Computed values

Co₂NiRuSi₈ (No. 25) was studied in LDA (remark: doubtful: it includes the strain energy of another functional's geometry), where its alloy formation enthalpy from the Pmmn parent compounds CoNiSi₄ and CoRuSi₄ equals 14.44 meV per atom.